the aqueous cleavage of the Si-N bond of Si(NH2)(OH)2-NHSiH3 (a cluster model of silicon nitride) by H2PO4⁻, 3 further explicit waters, etchant at 1 mol/L, associative path
functional: PBE0-D3(BJ)/SMD//B3LYP-D4
remark: this method missed its lab check
Gibbs energy of the product complex relative to the separated reactants (25 °C): -30.6 kJ/mol

Si-Ge bond breaking by F⁻(aq) in SiGe modeled as a SiH2(GeH3)-GeH3 cluster, 2 additional explicit water molecules, 1 M etchant, associative mechanism
functional: ωB97M-V/SMD//B3LYP-D4
remark: this method missed its lab check
Gibbs energy of the product complex relative to the separated reactants (25 °C): -29.7 kJ/mol

Ga–O bond cleavage in Ga(OH)2(H2O)-OGa(OH)2(H2O) (a cluster model of Ga2O3) by H2PO4⁻ in aqueous solution, with 3 extra explicit water molecules and 1 M etchant, route where the new group first attaches to the metal
functional: PBE0-D3(BJ)/SMD//B3LYP-D4
remark: this method missed its lab check; includes the metal's uptake of water; the metal may hold too few waters; forms with a further bridge, which can be much lower, were left out
Gibbs energy of the product complex relative to the separated reactants (25 °C): -37.7 kJ/mol

aqueous reaction Si(NH2)(OH)2-N(SiH3)2 + HF + H3PO4 (Si–N cleavage, silicon nitride cluster model), associative reaction path, 1 M etchant as a preformed complex, 3 added explicit waters
functional: r2SCAN-D4/SMD//B3LYP-D4
remark: this method missed its lab check
Gibbs energy of the product complex relative to the separated reactants (25 °C): -73.0 kJ/mol

acid-hydrolytic rupture of the Si–N linkage of SiF3-N(SiH3)2 (a molecular model of silicon nitride) by H3O⁺ in aqueous media, 1 extra explicit H2O, 1 M etchant, associative mechanism
functional: PBE0-D3(BJ)/SMD//B3LYP-D4
remark: this method missed its lab check; with so few waters the separated reactants lie too high, so the etchant seems too reactive
Gibbs energy of the product complex relative to the separated reactants (25 °C): -9.0 kJ/mol

reaction of H3PO4 with MoO2(OH)–OMoO2OH (model compound for MoO3) that cleaves the Mo–O linkage in aqueous solution, with 4 extra explicit water molecules and 1 M etchant, route where the new group first attaches to the metal
functional: PBE0-D3(BJ)/SMD//B3LYP-D4
remark: this method missed its lab check; includes the metal's uptake of water; the metal may hold too few waters; forms with a further bridge, which can be much lower, were left out
Gibbs energy of the product complex relative to the separated reactants (25 °C): -2.8 kJ/mol

scission of the In-O linkage in In(OH)2(H2O)-OSn(OH)3, a cluster model for an oxide containing In, Ga, Zn or Sn such as IGZO or ITO, by the HF2⁻ anion in water, with 3 extra explicit water molecules and 1 M etchant, route where the new group first attaches to the metal
functional: LC-ωPBE-D3(BJ)/SMD//B3LYP-D4
remark: this method missed its lab check; includes the metal's uptake of water; the metal may hold too few waters; forms with a further bridge, which can be much lower, were left out
Gibbs energy of the product complex relative to the separated reactants (25 °C): -110.7 kJ/mol

Si-Si scission of SiH2(NH2)-SiH3 by OH⁻, aqueous phase, Si-rich SiN_x cluster model, 3 additional explicit water molecules, 1 M etchant, associative mechanism
functional: DLPNO-CCSD(T)/CBS//B3LYP-D4 plus ωB97M-V/SMD solvation
remark: this method missed its lab check
Gibbs energy of the product complex relative to the separated reactants (25 °C): -95.8 kJ/mol